a shorted capacitor of polar (Pca21) ZrO2 (001) between Mo(110) electrodes, 8 cation planes thick, bcc Mo strained to fit the film, abrupt single-domain model, polarization counted from cubic fluorite, with 1/2 N added for each outermost cation at its top interface, polarized away from the top interface by r2SCAN+rVV10 (remark: not checked against measurements) => out-of-plane zero-field polarization of the structure at the film center, relative to cubic fluorite 52.4 μC/cm², displacement field D in the middle of the film 52.2 μC/cm², out-of-plane strain at the film center relative to bulk with the same in-plane lattice parameters 0.0 %, avg. out-of-plane polar cation–anion offset (bulk) 0.29 angstrom